Formula	Space group	Theory	Spontaneous polarization [μC cm⁻²]
HgRb6S4	P6_3mc, #186	r2SCAN+rVV10, at 0 K, by one route	2.0
PbNaF3	R3c, #161	r2SCAN, at 0 K, by one route	53.2